GaMoF6 in R-3 by r²SCAN+U -> net spin moment 0.38 μ_B/atom
Ba8AgSn2 in C2/m by r²SCAN -> net spin moment 0.00 μ_B/atom
Pd14AuSb in Amm2 by r²SCAN -> net spin moment 0.16 μ_B/atom
Rb2HgNpCl6 in R-3 by r²SCAN+rVV10 -> net spin moment 0.30 μ_B/atom